Computed values

[LAK ΔSCF on r²SCAN geometries] a-InGaZnO (In:Ga:Zn = 2:3:1), In atom (neighbours O at 2.12, 2.15, 2.15 and 2.30 Å; H at 1.82 Å; nearest metal Zn at 3.04 Å; 1.82 Å from the defect) at interstitial H (charge -1; as H on metal; nearest metals In at 1.8 Å, Ga at 1.9 Å, In at 2.5 Å, Zn at 2.6 Å and In at 3.2 Å) (remark: not checked against measurements; a learned potential made the glass; usually not the lowest form at this charge; without the cell's charged background, about 0.2 eV higher per unit of positive charge): In 3d core-level binding energy shift relative to the In average in the defect-free film = 0.66 eV
[r²SCAN ΔSCF] a-InGaZnO (In:Ga:Zn = 5:1:3), In atom (with a share of the trapped electrons; neighbours O at 2.14, 2.23, 2.23 and 2.32 Å; nearest metal In at 2.97 Å; 1.98 Å from the defect) at an O vacancy holding one H (charge -1; as H on metal; the missing O was bonded to 3 In and 1 Zn; nearest metals In at 1.6 Å, In at 2.0 Å, Zn at 2.1 Å, In at 2.7 Å and In at 3.4 Å) (remark: not checked against measurements; a learned potential made the glass; it may ionize in a larger cell; metals trap two of the electrons, and in HSE06 such forms are almost never as stable as charge +1; without the cell's charged background, about 0.2 eV higher per unit of positive charge): In 3d core-level binding energy shift relative to the In average in the defect-free film = -0.08 eV
[r²SCAN ΔSCF] a-InGaZnO (In:Ga:Zn = 2:1:2), metal with a share of the trapped electrons at interstitial H (charge -1; with two electrons trapped on metals) (remark: not checked against measurements; a learned potential made the glass; without the cell's charged background, about 0.2 eV higher per unit of positive charge; most sites may ionize in a larger cell; some sites aren't minima in HSE06; most sites include a lasting rearrangement of the glass; most sites are probably less stable than at charge +1): average In 3d chemical shift at 34 indium sites from the mean indium binding energy in the defect-free film = -0.48 eV, minimum In 3d core-level binding-energy shift over 34 In sites (relative to the In mean in the defect-free film) = -0.95 eV, highest indium 3d binding-energy shift among the 34 sites occupied by indium, with that element's mean in the defect-free film taken as zero = 0.05 eV, average In 3d binding energy shift of the 8 In atoms coordinated by 3 O, with respect to the In average in the defect-free film = -0.45 eV, average In 3d binding energy shift of the 16 In atoms coordinated by 4 O, with respect to the In average in the defect-free film = -0.58 eV, average In 3d binding energy shift of the 9 In atoms coordinated by 5 O, with respect to the In average in the defect-free film = -0.32 eV
[r²SCAN ΔSCF] a-InGaZnO (In:Ga:Zn = 1:4:1), In atom (neighbours O at 2.10, 2.12, 2.13, 2.15, 2.18 and 2.47 Å; nearest metal Ga at 3.04 Å), melt-quench model no. 8, without defects (remark: not checked against measurements; a learned potential made the glass): In 3d core-level binding energy shift relative to the In average in the defect-free film = -0.23 eV
[HSE06 ΔSCF on r²SCAN geometries] zinc-blende InP in F-43m, P on In's site next to Se on P's site, charge +1, atom: In with 3 P at 2.52 to 2.55 Å and 1 Se at 2.62 Å, 2.6 Å from the defect (remark: such values missed their lab check, which had only other elements; one k-point can split like atoms by about 0.3 eV): In 3d core-level shift relative to the perfect crystal = 0.30 eV
[HSE06 ΔSCF on r²SCAN geometries] a-InGaZnO (In:Ga:Zn = 5:1:6), In atom (with a share of the trapped electrons; neighbours O at 2.25, 2.26, 2.34, 2.34 and 2.43 Å; nearest metal Zn at 2.97 Å; 2.41 Å from the defect) at interstitial H (charge -1; as a hydroxyl; nearest metals Zn at 2.4 Å, In at 2.4 Å, Zn at 2.4 Å, In at 2.5 Å and Zn at 2.9 Å) (remark: not checked against measurements; a learned potential made the glass; the structure isn't a minimum in HSE06; it may ionize in a larger cell; metals trap two of the electrons, and in HSE06 such forms are almost never as stable as charge +1; without the cell's charged background, about 0.2 eV higher per unit of positive charge): In 3d core-level binding energy shift relative to the In average in the defect-free film = -0.94 eV
[HSE06 ΔSCF on r²SCAN geometries] amorphous In-Ga-Zn oxide (In:Ga:Zn = 10:1:1), In atom (with a share of the trapped electrons; neighbours O at 2.25, 2.26, 2.26 and 2.36 Å; nearest metal Zn at 3.04 Å; 1.9 Å from the defect) at an O vacancy with one H 2.6 Å away (charge -1; as H on metal; the missing O was bonded to 3 In; the metals nearest to the vacant site are In at 1.9 Å, In at 2.2 Å, In at 2.3 Å, In at 2.9 Å and Zn at 3.2 Å) (remark: not checked against measurements; a learned potential made the glass; it may ionize in a larger cell; metals trap two of the electrons, and in HSE06 such forms are almost never as stable as charge +1; without the cell's charged background, about 0.2 eV higher per unit of positive charge): In 3d core-level binding energy shift relative to the In average in the defect-free film = -0.23 eV
[PBEsol ΔSCF on HSE06 geometries] bilayer of a-HfO2 on top of a-In2O3, In atom (bonded to 5 O at 2.07 to 2.43 Å; 2.5 Å from the defect's centre; 3.1 Å into the amorphous In2O3 from the interface) at an O vacancy (charge +2; 1.3 Å into the amorphous In2O3 from the interface) in a stack (remark: atoms' shifts narrowly missed their lab check; one small model of the interface; includes a wider rearrangement of the stack): In 3d chemical shift from the average binding energy in the bulk-like region of the amorphous In2O3 in the absence of the defect = 0.51 eV, initial-state component of the In 3d binding-energy shift, referenced to the average peak position inside the pristine a-In2O3 = 0.56 eV, In 3d binding energy shift arising from final-state effects, relative to the average line inside the amorphous In2O3 in the absence of the defect = -0.05 eV